Computed values

Task: estimate the HSE06 on r²SCAN geometries result for a Zn atom (bonded to 4 O; 3.02 Å from the defect) at interstitial H (charge +1; as a hydroxyl; nearest metals In at 2.8 Å, Zn at 2.9 Å, In at 3.0 Å, Zn at 3.0 Å and In at 3.1 Å) in low-density amorphous InGaZnO4 (5.24 g/cm³) (remark: such values missed their lab check; a learned potential made the glass; includes a lasting rearrangement of the glass).
Answer: C_Q(⁶⁷Zn) 31.0 MHz